DFT results

With r²SCAN+rVV10, we obtain for Na2MgZr2Se6 in C2/m an effective electron mass in the b direction of 0.40 m₀, an effective electron mass at 10° to the [101] direction of 0.80 m₀ and an effective electron mass at 5° to the [10−1] direction of 3.0 m₀.
With r2SCAN meta-GGA, we obtain for NaBC4O8 in Cmcm an effective mass of electrons along the crystallographic a axis of 4.4 m₀, an effective electron mass in the b direction of 4.9 m₀ and a conduction-band effective mass along c of 7.5 m₀.
Calculations on Rb2U2PuTe6 in C2/m with r²SCAN+rVV10 yield an effective electron mass in the b direction of 0.96 m₀ and an effective mass of electrons along the crystallographic a axis of 9.7 m₀.
Calculations on Tl2ZnGeTe4 in I-42m with r²SCAN+rVV10 yield a me* (∥ ab) of 0.23 m₀ and a conduction-band effective mass along c of 0.22 m₀.
With r²SCAN+U, we obtain for Rb2CuNiO4 in Fdd2 an effective mass of electrons along the crystallographic a axis of 0.67 m₀.
Calculations on PaSbS4 in C2/m with r²SCAN+rVV10 yield a conduction-band effective mass along c of 2.0 m₀, an effective electron mass in the b direction of 2.3 m₀ and a me* (⊥ bc) of 37 m₀.
With r2SCAN meta-GGA, we obtain for BaZrF6 in R-3 a me* (∥ ab) of 5.5 m₀ and a conduction-band effective mass along c of 5.0 m₀.
Calculations on Ni2ScAsO6 in R3 with r²SCAN+U yield a me* (∥ ab) of 2.0 m₀ and a conduction-band effective mass along c of 1.6 m₀.
Calculations on KBrCl6 in C2/m with r²SCAN+rVV10 yield an effective electron mass in the b direction of 0.60 m₀ and an electron effective mass at 23° from the normal to the ab plane of 0.61 m₀.
Calculations on Ca2TaWO6 in P21/m with r²SCAN+U yield an effective electron mass in the b direction of 1.2 m₀, a me* (13° from [001]) of 4.7 m₀ and an effective electron mass at 13° to the a* axis of 24 m₀.
Calculations on Ba4Hf3TiO12 in Amm2 with r2SCAN meta-GGA yield a conduction-band effective mass along c of 1.0 m₀ and an effective electron mass in the b direction of 3.0 m₀.
Calculations on Sc2Te3 in P2_1/m with r²SCAN+rVV10 yield an effective mass of electrons along the crystallographic a axis of 0.44 m₀, an effective electron mass in the b direction of 0.62 m₀ and an effective mass of electrons along the ab-plane normal of 2.6 m₀.